compound  system  theory  remark  peak cross-section of the O K-edge absorption (1st of 3 peaks) [Mb]  peak cross-section of the O K-edge absorption (2nd of 3 peaks) [Mb]  peak cross-section of the O K-edge absorption (3rd of 3 peaks) [Mb]
amorphous InGaZnO4  O atom (neighbours Ga at 1.86 Å (which has 4 O), Ga at 1.88 Å (4 O), In at 2.20 Å (5 O); 2.41 Å from the defect) at an O vacancy (charge +2; the missing O was bonded to 2 Ga and 1 Zn; nearest metals Ga at 1.6 Å, Zn at 1.9 Å, Zn at 2.5 Å, Ga at 2.8 Å and Zn at 3.1 Å), convolved with a 1 eV broadening function, energies calibrated on the observed peak of ZnO  r2SCAN with half a core hole  not checked against measurements; a learned potential made the glass; includes a lasting rearrangement of the glass  0.99  1.15  0.58